Simulation summary

According to DFT-r2SCAN, BaPt2Zn [R-3m] has a C_abs/V of a small sphere in water (400–700 nm) of 20 μm²/μm³ and a C_abs/V of a small sphere in water (700–1350 nm) of 6.6 μm²/μm³.
According to DFT-r2SCAN, ZnAl4 [R-3m, no. 166] has a C_abs/V of a small sphere in water (400–700 nm) of 3.2 μm²/μm³ and a C_abs/V of a small sphere in water (700–1350 nm) of 0.93 μm²/μm³.
According to DFT-r2SCAN, SrAl5 [P6/mmm, no. 191] has a C_abs/V of a small sphere in water (400–700 nm) of 9.3 μm²/μm³ and a C_abs/V of a small sphere in water (700–1350 nm) of 3.4 μm²/μm³.
At the DFT-r2SCAN level, ordered Sr1.5Ca1.5Ag2 [Amm2, no. 38] shows a C_abs/V of a small sphere in water (400–700 nm) of 49 μm²/μm³ and a C_abs/V of a small sphere in water (700–1350 nm) of 5.0 μm²/μm³.